DFT results

When a vacancy of O in wurtzite ZnO (P63mc) (charge +1, spin 1/2, about C3v symmetry, nucleus: Zn with 3 O at 1.92 Å, 3.41 Å from the atom with the most spin) is calculated with hybrid DFT (HSE06) (remark: this charge is never the stable one; the isotropic part lacks core polarization), the a_iso(⁶⁷Zn) is 39.2 MHz and the ⁶⁷Zn dipolar hyperfine coupling T (A∥ = a_iso + 2T) is 4.71 MHz.
We ran PBEsol on HSE06 geometries on a defect pair of a substitutional B dopant and a substitutional Zn dopant in diamond cubic Si (charge 0, spin 1/2, about Cs symmetry, nucleus: Zn with 3 Si at 2.34 to 2.42 Å, part of the defect, 2.42 Å from the atom with the most spin) (remark: the ground state is unsure; probably depends on the cell's size; the isotropic part lacks core polarization) and found that its a_iso(⁶⁷Zn) is -5.48 MHz and its ⁶⁷Zn dipolar hyperfine coupling T (A∥ = a_iso + 2T) is 6.54 MHz.